bare Rh(111), C atom (in C2H6N; bonded to 3 H and N; one of 2 alike) of reacted Ta(NMe2)5 (split into C8H24N4Ta (on Rh) and C2H6N (on Rh)), coverage 1.01 per nm²; RPBE ΔSCF on r2SCAN+rVV10 geometries (remark: not checked against measurements; other products may be lower); C 1s XPS chemical shift vs. C bonded to 3 H and N in gas-phase Ta[N(CH3)2]5 (adsorbate-free surface work function added): -0.39 eV
gas-phase reaction La(dmap)3 → La(dmap)2 + dmap, dmap: 1-dimethylamino-2-propoxo; a collision-limit estimate on ωB97M(2)//PBE0-D3(BJ) (remark: not checked against measurements; the functionals disagree widely); common logarithm of an upper bound on the high-pressure-limit rate constant in s⁻¹ at 200 °C: -36.4; common logarithm of an upper bound on the high-pressure-limit rate constant in s⁻¹ at 300 °C: -26.4; common logarithm of an upper bound on the high-pressure-limit rate constant in s⁻¹ at 400 °C: -19.3